First-principles data

1. LaPdAg2In4 (10-10) surface (R-3m, No. 166), 4.0 Å thick: DFT (PBEsol) surface energy γ 1.0 J/m^2
2. Rh4PtAl5 (110) surface (P4/mmm, No. 123), 8.3 Å thick: WC (remark: doubtful: it includes the strain energy of another functional's geometry) surface energy γ 2.0 J/m^2
3. Sr2N2F (C2/c), (010) surface, 6.3 Å film: PET-MAD-S 1.6 (machine-learned potential) surface energy γ 0.8 J/m^2
4. Ti5Ru4Ga (110) surface (P4/mmm, No. 123), 6.5 Å thick: DFT (LDA) (remark: doubtful: it includes the strain energy of another functional's geometry) surface energy γ 2.7 J/m^2
5. PuRh3 (Pm-3m), (111) surface, 11.4 Å film: rev-vdW-DF2 (remark: doubtful: it includes the strain energy of another functional's geometry) surface energy γ 2.2 J/m^2
6. Ag2SnTe3 (010) surface (Fdd2, No. 43), 6.8 Å thick: PET-OMat-S (machine-learned potential) surface energy γ 0.2 J/m^2
7. 4H-Ag (P63/mmc), (11-20) surface, 7.2 Å film: PET-MAD-S 1.6 (machine-learned potential) surface energy γ 1.1 J/m^2; vs observed: Ag (Fm-3m): mean surface energy 1.14 J/m² (crystal-vapour)
8. Sc2MnC2 (C2/m), (001) surface, 10.8 Å film: DFT (r2SCAN) surface energy γ 2.1 J/m^2
9. PdAs2O6 (11-20) surface (P-31m, No. 162), 7.3 Å thick: DFT (PBEsol) surface energy γ 1.0 J/m^2
10. Sc6MnAs2 (10-10) surface (P-62m, No. 189), 12.5 Å thick: r2SCAN+rVV10 surface energy γ 1.3 J/m^2
11. SrRhAs (001) surface (P213, No. 198), 13.0 Å thick: DFT (r2SCAN) surface energy γ 1.1 J/m^2
12. Co2Ag (P-3m1), (10-10) surface, 9.1 Å film: hybrid DFT (HSE06) (remark: doubtful: it includes the strain energy of another functional's geometry) surface energy γ 1.1 J/m^2
13. TiPtSi2 (100) surface (Pmn21, No. 31), 10.0 Å thick: hybrid DFT (HSE06) (remark: doubtful: it includes the strain energy of another functional's geometry) surface energy γ 1.1 J/m^2
14. Mg2Cd3SSe4 (11-20) surface (R3m, No. 160), 6.3 Å thick: HISS (remark: doubtful: it includes the strain energy of another functional's geometry) surface energy γ 0.5 J/m^2
15. SrZn2F6 (010) surface (C2/m, No. 12), 8.0 Å thick: PET-MAD-S 1.6 (machine-learned potential) surface energy γ 0.5 J/m^2
16. La2NSeF (110) surface (C2/m, No. 12), 3.8 Å thick: hybrid DFT (HSE06) (remark: doubtful: the cells may differ in a second way, such as a distortion that only some of them made, so their differences needn't come from the stated change) surface energy γ 0.8 J/m^2
17. TaNb2Ge2 (P4/mbm), (100) surface, 10.2 Å film: BEEF-vdW (remark: doubtful: it includes the strain energy of another functional's geometry) surface energy γ 2.1 J/m^2
18. CoTi2Si2 (100) surface (P4/mbm, No. 127), 5.9 Å thick: hybrid DFT (HSE06) (remark: doubtful: it includes the strain energy of another functional's geometry) surface energy γ 2.6 J/m^2
19. MgY2Cu2 (100) surface (P4/mbm, No. 127), 3.8 Å thick: DFT (r2SCAN) surface energy γ 1.3 J/m^2
20. Cu2GeSe2Te (100) surface (Imm2, No. 44), 8.1 Å thick: SCAN+rVV10 (remark: doubtful: it includes the strain energy of another functional's geometry) surface energy γ 0.5 J/m^2
21. Mn2FeGe (F-43m), (110) surface, 8.0 Å film: HISS (remark: doubtful: it includes the strain energy of another functional's geometry) surface energy γ 0.3 J/m^2
22. TiCo (100) surface (Pnma, No. 62), 10.4 Å thick: DFT (r2SCAN) surface energy γ 2.5 J/m^2
23. HfTaB4 (11-20) surface (P6/mmm, No. 191), 7.8 Å thick: DFT (r2SCAN) surface energy γ 2.9 J/m^2
24. LaYPd2In4 (010) surface (Amm2, No. 38), 9.1 Å thick: MACE-MPA-0 (machine-learned potential) surface energy γ 0.9 J/m^2